Calculated properties

strained cells' stresses (r²SCAN+rVV10) gives tetragonal MgHg₃S₄ (I4̄2m, #121) (temperature: 900, bands: hse06, carriers: holes, doping: 19) a longitudinal modulus used as AMSET input of 81 GPa.
strained cells' stresses (r²SCAN) predicts that tetragonal Al₂CS (I4̄2d, #122) has a longitudinal modulus used as AMSET input of 221 GPa.